With r2SCAN+U, we obtain for indium tungsten oxide (InW3O9) (P6mm) a V_zz(In) of 2.73 ×10²¹ V/m², an In-site field-gradient asymmetry parameter of 0.00, an abs(C_Q) for In of 51.0 MHz, a highest-frequency In NQR line of 8.50 MHz, a V_zz(W) of -16.7 ×10²¹ V/m² and a W-site field-gradient asymmetry parameter of 0.29.
With r²SCAN, we obtain for cesium thallium oxide (Cs9Tl4O3) (I23) a V_zz(O) of -1.29 ×10²¹ V/m², an O-site field-gradient asymmetry parameter of 0.00, an abs(C_Q) for O of 0.800 MHz and a highest-frequency O NQR line of 0.240 MHz.
With r²SCAN, we obtain for strontium copper silicide (Sr2Cu3Si) (Pmm2) a V_zz(Si) of 1.38 ×10²¹ V/m² and a Si-site field-gradient asymmetry parameter of 0.69.
Calculations on La4BiSe3 (Pmmm) with r2SCAN+rVV10 yield a V_zz(Bi) of -5.12 ×10²¹ V/m², a Bi-site field-gradient asymmetry parameter of 0.00, an abs(C_Q) for Bi of 52.3 MHz and a highest-frequency Bi NQR line of 8.71 MHz.
With r²SCAN, we obtain for Pd7GeAs2 (I4/mmm) a V_zz(Ge) of -1.09 ×10²¹ V/m², a Ge-site field-gradient asymmetry parameter of 0.00, an abs(C_Q) for Ge of 5.17 MHz, a highest-frequency Ge NQR line of 0.861 MHz, a V_zz(As) of -3.39 ×10²¹ V/m² and an As-site field-gradient asymmetry parameter of 0.00.
Calculations on Y4CuTe2Se (P2/m) with r2SCAN+rVV10 yield a V_zz(Cu) of -4.41 ×10²¹ V/m², a Cu-site field-gradient asymmetry parameter of 0.80, an abs(C_Q) for Cu of 23.5 MHz, a highest-frequency Cu NQR line of 12.9 MHz, a V_zz(Se) of -1.78 ×10²¹ V/m² and a Se-site field-gradient asymmetry parameter of 0.44.
Calculations on the La-Cu-Zn compound La3Cu9Zn2 (Immm) with r²SCAN yield a V_zz(Zn) of 4.40 ×10²¹ V/m², a Zn-site field-gradient asymmetry parameter of 0.20, an abs(C_Q) for Zn of 13.0 MHz and a highest-frequency Zn NQR line of 3.87 MHz.
With r2SCAN+rVV10, we obtain for palladium vanadium selenide (PdVSe4) (Cm) a V_zz(V) of 2.83 ×10²¹ V/m², a V-site field-gradient asymmetry parameter of 0.37, an abs(C_Q) for V of 3.56 MHz and a highest-frequency V NQR line of 0.753 MHz.
Calculations on magnesium iron titanium oxide (MgFeTiO4) (P41) with r2SCAN+U yield a V_zz(Ti) of -0.45 ×10²¹ V/m², a Ti-site field-gradient asymmetry parameter of 0.99, an abs(C_Q) for Ti of 2.69 MHz and a highest-frequency Ti NQR line of 0.515 MHz.
Calculations on LiYbBO3 (P21/c) with r²SCAN yield a V_zz(Li) of -0.074 ×10²¹ V/m², a Li-site field-gradient asymmetry parameter of 0.74, an abs(C_Q) for Li of 0.071 MHz, a highest-frequency Li NQR line of 0.039 MHz, a V_zz(B) of 2.57 ×10²¹ V/m² and a B-site field-gradient asymmetry parameter of 0.08.
Calculations on ScZrCo2 (P4/mmm) with r²SCAN yield a V_zz(Sc) of -0.41 ×10²¹ V/m², a Sc-site field-gradient asymmetry parameter of 0.00, an abs(C_Q) for Sc of 2.18 MHz, a highest-frequency Sc NQR line of 0.466 MHz, a V_zz(Zr) of 0.67 ×10²¹ V/m² and a Zr-site field-gradient asymmetry parameter of 0.00.
Calculations on yttrium magnesium ruthenium boride (Y2MgRu5B2) (P4/mbm) with r²SCAN yield a V_zz(Y) of 10.4 ×10²¹ V/m², an Y-site field-gradient asymmetry parameter of 0.38, a V_zz(Mg) of -0.46 ×10²¹ V/m², a Mg-site field-gradient asymmetry parameter of 0.00, an abs(C_Q) for Mg of 2.22 MHz and a highest-frequency Mg NQR line of 0.665 MHz.